DFT results

Calculations on interstitial Si in In3AlAs4 in P-43m (an ordered alloy) with r2SCAN+rVV10 with HSE06 band edges (remark: a charge may not be stable; a lower state may be missing; the guest may have taken a host atom's site; spin-orbit coupling matters here, and is left out; an unsure finite-size correction) yield an ε(4+/2+) − Ev of 0.18 eV and an Ec − ε(4+/2+) of 0.85 eV.
Calculations on gaseous TiCp(NH2)3 (name: triamido(cyclopentadienyl)titanium) with ωB97M-V//ωB97X-D3(BJ) yield an E(cation, rearranged minimum) − E(cation, neutral geometry) of -0.84 eV.
Calculations on the gas-phase ZrF4···Zn(C2H5)2 adduct formed prior to ligand exchange to Zr(C2H5)F3 and Zn(C2H5)F (total electron spin 0) with ωB97X-D3(BJ) yield an entropy change from the isolated reactants at 298 K and 1 bar of -158.3 J/(mol K) and a Hirshfeld charge of the first reactant fragment of -0.19 e.
With r2SCAN+rVV10, we obtain for the etch step *CoCl2 + *Cl → CoCl3(g) (the Co is an adatom, and takes Cl from the terrace) on Co(0001) + 1.2 Cl nm⁻² (terrace) (surface area of 0.84 nm² per cell) (remark: the saddle may be that of another motion) a ΔE_ZPE for the activation barrier of -0.02 eV.
With LDA on r2SCAN+rVV10 geometries, we obtain for I41/amd TiO2 (anatase) as a freestanding (101) slab 4 cation layers thick (2×1 cell, with 1 × (O replaced by 2 F) on each face per 39 Å² cell) (remark: not checked against measurements; these methods wrongly put other TiO2 phases below rutile) an energy relative to the bulk rutile (P42/mnm) phase and free HF and H2O at 0 K of 8.6 meV per cation and an energy of the parent bulk crystal relative to bulk rutile (P42/mnm) of -35.8 meV per cation.
Calculations on the gas-phase reaction Al(N(CH3)2)Cl2 → AlHCl2 + CH3NCH2 with PBE0-D3(BJ) (remark: the same calculation in ωB97M-V missed its lab check on main-group barriers; the saddle lies below the separated products) yield a ΔH‡ at 298 K for one step of 158.8 kJ mol⁻¹ and an Eyring activation entropy at 298 K and 1 bar (single step) of 5 J/(mol K).
With ωB97M-V/SMD//B3LYP-D4 with 12 explicit outer waters, we obtain for [Ga(NO3)(OH)(H2O)4]⁺ dissolved in water (octahedral, singlet, ligand bound by 1 O; ligand, in any protonation state: nitrate) a net intrinsic atomic orbital charge of the outer-sphere water molecules of 0.45 e.
Calculations on the gas-phase ion-pair formation e⁻ + Hnacnac → CH3NHC(CH2)CHC(CH3)NCH3⁺ (rearranged) + H⁻ + e⁻ (parent molecule: N,N'-dimethyl-2,4-pentanediimine (enamine)) with B2GP-PLYP-D3(BJ)//ωB97X-D3(BJ) (remark: not checked against measurements) yield a thermochemical threshold at 0 K of 9.85 eV.
With RPBE, we obtain for atomic Cl adsorbed on bare Ni(111) (coverage 1.20 per nm²) a shortest bond from adsorbate Cl to surface Ni of 2.32 Å.
With r2SCAN on r2SCAN+rVV10 geometries, we obtain for a C atom (in C6H15NSi; bonded to 3 H and C; one of 4 alike) of reacted SiH3(NiPr2) (split into C6H16NSi (on N and Ta) and H (on Ta)) on bare cubic TaN(100), distorted (coverage 0.65 per nm²) (remark: the thin slab distorts; the surface is metastable, as it has a lower form; other products may be lower; the hole is probably overscreened in this small cell) a final-state partial charge on C from Bader analysis, including the charge of the core hole of -1.09 e and an increase in the adsorbate's Bader electron population with the core hole (an overestimate of the charge transfer) of 0.44.
With ωB97M-V//ωB97X-D3(BJ), we obtain for the gas-phase oxidative addition Ir(C2H4)(acac) + Si2H6 → Ir(C2H4)(SiH3)2(acac) (acac: acetylacetonate) (remark: this method missed its lab check on transition metals' reaction enthalpies; the bond is only partly broken in the product) a heat of reaction ΔH at 298 K of -274.9 kJ mol⁻¹, a reaction Gibbs free energy (T = 100 °C, p = 1 bar) of -208.0 kJ mol⁻¹, a reaction Gibbs free energy (T = 200 °C, p = 1 bar) of -189.9 kJ mol⁻¹, a reaction Gibbs free energy (T = 300 °C, p = 1 bar) of -171.9 kJ mol⁻¹ and a reaction Gibbs free energy (T = 400 °C, p = 1 bar) of -154.1 kJ mol⁻¹.
With scalar-relativistic ωB97M-V, we obtain for a free pair of neutral helium and osmium atoms (head-on impact, CM-frame energies, lowest electronic state obtained) (remark: not checked against measurements; lacks spin-orbit coupling, which matters here) an internuclear separation at closest approach for E = 1 eV of 1.853 Å, an internuclear separation at closest approach for E = 3 eV of 1.363 Å, an internuclear separation at closest approach for E = 10 eV of 1.112 Å, an internuclear separation at closest approach for E = 30 eV of 0.897 Å and an internuclear separation at closest approach for E = 100 eV of 0.663 Å.
With HSE06 on r2SCAN geometries, we obtain for the recoil ejection of OH from the surface of rearranged form of amorphous SiO2 with OH (recoil group: whole OH, direction: outward normal, surface attachment: 1 O-Si bond, depth of group's O below highest atom: 0.31 Å, cell: 1.45 nm², temperature: 0 K) (remark: not checked against measurements; a learned potential made the glass) an unrelaxed removal energy of neutral OH (all atoms fixed) of 6.01 eV.
Calculations on AlMe3 adsorbed on amorphous InGaZnO4 with 6.9 OH per nm² (molecularly adsorbed at 0.86 per nm²) with r2SCAN+rVV10 (remark: not checked against measurements; one small patch, and a learned potential made the glass; the surface is metastable, as it has a lower form; at best metastable, as a reacted form is lower in r2SCAN+rVV10) yield an adsorption energy with respect to half a free trimethylaluminum dimer of -1.29 eV.
Calculations on a Zn atom (bonded to 4 O at 1.96 to 2.03 Å) (the higher in coupling of 2 such) in amorphous Ga-Zn-O with Ga:Zn = 1:5 (quenched structure 1, no defects) with LAK on r2SCAN geometries (remark: such values missed their lab check; a learned potential made the glass) yield a QCC C_Q for Zn-67 of 44.5 MHz.
Calculations on a surface Si atom (bonded to 4 Ti and 2 Si, and to Al of the adsorbate; 0.1 Å below the adsorbate-free surface's top heavy atom) beside intact adsorbed AlMe2Cl on bare C54-TiSi2(001) (coverage 0.64 per nm²) with r2SCAN+rVV10 (remark: the thin slab distorts; the surface is metastable, as it has a lower form; at best metastable, as a reacted form is lower) yield a shortest Si–Ti bond length of 2.49 Å, a largest bonded Si–Ti distance of 2.82 Å, a shortest Si–Si bond length of 2.55 Å, a max. Si-Si bond distance of 2.62 Å and a distance from surface Si to the bonded Al atom of the adsorbate of 2.45 Å.
Calculations on a free pair of neutral gallium and tungsten atoms (lowest-energy state found, classical scattering from the repulsive branch, as a function of c.m. collision energy) with scalar-relativistic MP2 (remark: not checked against measurements; less sure, as one determinant describes the pair poorly) yield a σm at 100 eV of 4.46 Å².
Calculations on rock-salt Al0.67Sc0.33N doped with 4.17 at.% Gd (cation basis) (0 GPa, Al30Sc16Gd2N48 quasirandom supercell, single configuration) with HSE06 on r2SCAN+rVV10 geometries (remark: not checked against measurements; 4f levels left out) yield a ΔEv relative to wurtzite (anion alignment) of 1.20 eV and a conduction band minimum relative to that of the wurtzite phase, anion-aligned of -1.03 eV.
Calculations on a surface Cu atom (bonded to 9 Cu, and to O of the adsorbate; 0.1 Å above the adsorbate-free surface's top heavy atom) beside intact adsorbed SiMe3(OMe) on bare Cu(111) slab (θ = 1.14 nm⁻²) with RPBE ΔSCF on r2SCAN+rVV10 geometries (remark: its lab check passed, but had no case like this) yield an EB(Cu 2p3/2) (EF = 0, calibrated to one experimental line) of 932.41 eV and a Cu 2p3/2 CLS relative to the substrate component of -0.40 eV.
Calculations on wurtzite-type AlN with antimony substituted on 8.33% of the cation sites (0 GPa, Al44Sb4N48 quasirandom supercell, single configuration) with DFT-LDA (remark: not checked against measurements) yield an a-axis lattice constant of 3.126 Å and a c-axis lattice parameter of 5.056 Å.
Calculations on the reaction FC6H4NH2 → C6H5FN* + H* (by N-H scission) on OH-terminated amorphous Al2O3 (7.2 OH nm⁻²) (surface cell area 1.11 nm², p = 10 Pa) with transition-state theory on r2SCAN+rVV10 (remark: this method missed its lab check on sticking probabilities; one patch of a glass that a learned potential made; the product can fall back, so it assumes a further step that takes 1 s; the slab has a lower form; with estimated vibrations) yield a log10 of the net rate per site in s⁻¹ at 150 °C, ignoring competing reactions of -11.1, a log10 of the net rate per site in s⁻¹ at 250 °C, ignoring competing reactions of -10.5, a log10 of the net rate per site in s⁻¹ at 350 °C, ignoring competing reactions of -11.2 and a log10 of the net rate per site in s⁻¹ at 450 °C, ignoring competing reactions of -11.7.
Calculations on atomic H adsorbed on Al-terminated θ-CuAl2(001) precovered with 2.7 (Cp) per nm² (in-plane cell area 1.83 nm²) with rev-vdW-DF2 yield a net Bader charge of the adsorbate of -0.83 e, a ΔWF on adsorption of -0.01 eV and a highest unscaled harmonic adsorbate frequency ω_max of 1273 cm-1.
Calculations on the carbon-phosphorus pair (CSi–PSi) in β-Si3N4 (charge 0, spin 1/2, about C1 symmetry, nucleus: P with 4 N at 1.54 to 1.69 Å, part of the defect, 3.36 Å from the atom with the most spin) with HSE06 hybrid DFT (remark: the isotropic part lacks core polarization) yield a ³¹P HFC Axx (principal value of smallest magnitude) of 3.53 MHz, a ³¹P hyperfine parameter Ayy (principal value of intermediate magnitude) of 5.64 MHz and a largest-magnitude eigenvalue of A(³¹P) of 7.20 MHz.
Calculations on a substrate-free Hf0.5Zr0.5O2 film 5 cation layers thick, cut parallel to the (111) plane of the monoclinic P21/c crystal (alternating planes of hafnium and zirconium, uptake of 6 H2O per 49 Å² cell on each face) with PBEsol on r2SCAN+rVV10 geometries (remark: not checked against measurements; some molecules are loosely bound and turn easily; sensitive to the arrangement of H) yield a magnitude of the vacuum-level step across the film of 0.04 eV.